H2Ra2Te (I4/mmm, No. 139) was studied in r2SCAN+rVV10, where its mean phonon frequency ⟨ω⟩ for Ra atoms equals 63 cm⁻¹, its mean phonon frequency ⟨ω⟩ for H atoms equals 751 cm⁻¹ and its mean phonon frequency ⟨ω⟩ for Te atoms equals 76 cm⁻¹. F6MgW (R-3, No. 148) was studied in r2SCAN+U and HSE06, where its electronic dielectric constant equals 2.16, its ε_ion equals 2.85, its refraction index equals 1.47, its Δn equals 0.008, its normal-incidence reflectivity from ε_∞ equals 0.036 and its electronic polarizability α_e equals 7.11 Å³ per formula unit. Within r2SCAN+rVV10, Cl9Nb3Rb2 (C2/m, No. 12) (600 K) is found to have a lattice thermal conductivity κ_L in the a direction of 0.38 W/mK, a lattice thermal conductivity along [010] of 0.27 W/mK and a lattice thermal conductivity κ_l in the c direction of 0.34 W/mK. Within r2SCAN + spin-orbit coupling, CSi7 (P-43m, No. 215) (remark: The undoped crystal's own electrons and holes change the coefficient by 10 μV/K or more up to 10²⁰ per cm³ at 300 K, up to 10²⁰ at 600 K and up to 10²⁰ at 900 K, and the second set's often at heavier doping and lower temperature too. Those values hang on the overlap, and on giving electrons and holes the same relaxation time. r2SCAN can close a real gap. HSE06 gives these bands a gap of 0.20 eV) is found to have an intrinsic Seebeck coefficient at 300 K with DOS scattering of -61 μV/K, an intrinsic Seebeck coefficient at 600 K with DOS scattering of -57 μV/K and an intrinsic Seebeck coefficient at 900 K with DOS scattering of -36 μV/K. Within r2SCAN, Ca2O9P2Ti (Cc, No. 9) (remark: signs depend on the cell's orientation) is found to have an electronic part of the linear electro-optic coefficient r33 of -2.28 pm/V, an electronic part of the linear electro-optic coefficient r13 of -0.96 pm/V, an electronic part of the linear electro-optic coefficient r53 of -0.91 pm/V, an electronic part of the linear electro-optic coefficient r11 of -1.40 pm/V, an electronic part of the linear electro-optic coefficient r31 of -0.95 pm/V and an electronic part of the linear electro-optic coefficient r51 of -0.93 pm/V. Within r2SCAN, ClGdO3Se (Pnma, No. 62) (300 K) is found to have a κ_L along a in a single 100 nm grain of 0.77 W/mK, a lattice thermal conductivity along the b axis within a single 100 nm grain of 2.4 W/mK and a lattice thermal conductivity along the c axis within a single 100 nm grain of 1.3 W/mK. Within r2SCAN+rVV10, Ba2BiInO (P2_1/m, No. 11) (300 K) is found to have a median group velocity of heat-carrying phonons along the direction of highest thermal conductivity of 1.3 km s⁻¹ and a median lifetime of heat-carrying phonons along the direction of highest thermal conductivity of 14 ps. Within r2SCAN+U and HSE06, AsNiO6Zn2 (C2/c, No. 15) is found to have an electronic dielectric constant of 4.56, an ε_ion of 6.91, a refraction index of 2.13, a Δn of 0.308, a normal-incidence reflectivity from ε_∞ of 0.131 and an electronic polarizability α_e of 13.3 Å³ per formula unit. thiospinel CuIr2S4 was studied in r2SCAN, where its α_V/3 at 300 K equals 7.8 ppm/°C, its mean CLTE, 300 K to 1000 K equals 8.7 ppm/°C, its fully quasi-harmonic thermal expansion coefficient at 300 K equals 8.1 ppm/°C, its thermal expansivity due to electrons equals 0.2 ppm/°C, its Grüneisen parameter γ at 300 K equals 1.29 and its (∂P/∂T)_V at 300 K equals 2.8 MPa/K. Within r2SCAN and r2SCAN+rVV10, Al2GeTe (I-42d, No. 122) is found to have a largest component of the Pockels tensor of 3.01 pm/V, a maximum electro-optic figure of merit n³r of 95.8 pm/V and a maximum electro-optic figure of merit n³r/ε (ε along the field) of 7.80 pm/V. AgF4Pd (C2/m, No. 12) (300 K) was studied in r2SCAN, where its cubic anharmonicity of the forces at classical thermal amplitudes as a percentage of the harmonic term equals 23, its percentage share of four-phonon interactions in the scattering of heat-conducting phonons equals 21 and its percent of lattice heat conduction due to interband phonon tunneling equals 15. Within HSE06 + spin-orbit coupling, n-type conduction in LaMoO6Sc (P312, No. 149) is found to have a thermoelectric power at 900 K and a carrier density of 1e+18 cm⁻³ of -815 μV/K, a thermoelectric power at 900 K and a carrier density of 1e+19 cm⁻³ of -616 μV/K, a thermoelectric power at 900 K and a carrier density of 1e+20 cm⁻³ of -419 μV/K and a thermoelectric power at 900 K and a carrier density of 1e+21 cm⁻³ of -227 μV/K.